| crystal | symmetry | functional | shear modulus (Hill average) [GPa] | Young's modulus (Hill average) [GPa] | highest zone-centre vibration of the computed cell [cm⁻¹] | Poisson's ratio (Hill average) | longitudinal speed of sound in a polycrystal [km/s] | transverse speed of sound in a polycrystal [km/s] |
|---|---|---|---|---|---|---|---|---|
| SrSbO2Br | #11 | MACE-MPA-0 (machine-learned potential) | 16.87 | 43.62 | 592.2 | 0.293 | 3.514 | 1.901 |